DFT results

Compound	Symmetry	Case	Theory	Remark	Result
Te1 V2	P4/nmm	substitutional selenium impurity at the tellurium site, 1 of 8 replaced	DFT (LDA)	doubtful: it includes the strain energy of another functional's geometry	substitutional energy -0.9 eV
Bi2 K1 O4 Rb1 (100)	C2	13.1 Å thick layer	HISS+SOC	doubtful: it includes the strain energy of another functional's geometry	surface energy 0.4 J m-2
MgBeSn2P4	I-4	In substituting for Mg, 1 in 4	TPSS	-	calculated largest energy gap near the Fermi level 1.176 eV; calculated gap between the highest occupied and lowest unoccupied levels 0.000 eV
O5 Se1 U1	P2$_{1}$/m	substitutional nitrogen impurity at the oxygen site (site 1 of 3), 1 of 20 replaced	mBEEF	-	cell spin magnetic moment 1.002 μB; maximum spin magnetic moment on a single atom 0.619 μB
Al1 Mn1 S4 Y1	Imma	-	DFT (LDA)	not the ground state; doubtful: the moment doesn't fit the electron count, so bands are partly filled on this k-mesh	maximum spin magnetic moment on a single atom 4.133 μB
C5 Ta2 Zr4 (010)	C2/m	9.7 Å thick layer	DFT-PBEsol	-	work function φ 3.4 eV
As1 La1 Pd1	P6$_{3}$/mmc	substitutional antimony impurity at the arsenic site, 1 of 8 replaced	BEEF-vdW	doubtful: it includes the strain energy of another functional's geometry	substitutional energy 0.5 eV
Hf5 Mo1 Ru4 (101)	P4/mmm	9.5 Å thick layer	DFT-PBEsol	-	calculated band gap 0.0 eV
Cd3HgS3Te	Pmm2	-	DD-RSH-CAM	-	calculated largest energy gap near the Fermi level 1.113 eV; calculated gap between the highest occupied and lowest unoccupied levels 1.113 eV
Ni1 Rh1 Sb2 Ti2	R3m	-	WC	-	density of states within about 0.4 eV of the Fermi energy 0.967 states/eV per atom
Mn2 Ni3 Si1	P6$_{3}$/mmc	substitutional indium impurity at the silicon site, 1 of 6 replaced	SOGGA	-	density of states within about 0.4 eV of the Fermi energy 0.695 states/eV per atom; spin polarisation near the Fermi level -23.03 %; cell spin magnetic moment 48.05 μB; maximum spin magnetic moment on a single atom 3.474 μB
Cu1 Rh1 Se4	P2/m	substitutional zinc impurity at the copper site, 1 of 4 replaced	DFT-r2SCAN	-	length of lattice vector a 4.948 Å; b 3.656 Å; lattice parameter c 6.901 Å; doped-site bond distance d$_{avg}$, averaged over the 4 nearest neighbours 2.497 Å; atomic volume change ΔΩ/Ω$_{0}$ 0.541 %
CaPtAl2	R3m	(11-20) surface, 8.6 Å film	DFT-PBEsol	-	calculated band gap 0.0 eV
InGaB2N4	I-42m	neutral In vacancy, 32-atom cell	DFT-PBEsol	doubtful: the cell isn't fully relaxed	cell spin magnetic moment 2.58 μB; maximum spin magnetic moment on a single atom 0.388 μB
lead dioxide (PbO$_{2}$)	Pnma	(001) slab, 11.3 Å thick layer	SevenNet-0 (machine-learned potential)	-	surface energy 1.0 J m-2
Br3 Hg1 Rb1	C2/m	-	PET-OMat-S (machine-learned potential)	-	lowest optical phonon frequency at Γ (imaginary shown as negative) 12.16 cm⁻¹